Simulation summary

Compound  Case  Theory  Remark  Segregation energy from the same defect in bulk Al3Sc (negative if bound) [eV]
diffusion of the pair of substitutional Nb and a vacancy on Al sites along the Σ5 (310)[001] symmetric tilt grain boundary in L12 Al3Sc  -  RPBE  not checked against measurements  -2.24
diffusion of the pair of substitutional Cu and a vacancy on Al sites along the coincidence interface of Al3Sc(111) with Ti-terminated TiN(111)  matched at 1:4 surface cells, rotated by 0°, TiN strained by -3.4% and -3.4%  r2SCAN  this method missed its lab check; an idealized interface  0.44